DFT results

Task: estimate the r2SCAN on HSE06 geometries result for Ga on Al's site next to interstitial Cu in α-Al2O3 [R-3c] (charge 0, spin 1/2, about C3 symmetry, nucleus: Cu with 1 Ga at 2.10 Å, 6 O at 2.12 to 2.17 Å and 1 Al at 2.28 Å, part of the defect, 2.1 Å from the atom with the most spin) (remark: transition-metal guests' couplings missed their lab check; this charge is never the stable one; the orbital term is left out, and may be large).
Answer: ⁶³Cu anisotropic hyperfine constant b (A∥ = a + 2b) 81.3 MHz

Q: What does PBEsol on HSE06 geometries give for Cu on B's site in BN [F-43m] (charge -1, spin 1/2, about Cs symmetry, nucleus: Cu with 4 N at 1.81 to 1.82 Å, part of the defect and with the most spin) (remark: transition-metal guests' couplings missed their lab check; the orbital term is left out, and may be large)?
A: The ⁶³Cu anisotropic hyperfine constant b (A∥ = a + 2b) is -93.6 MHz.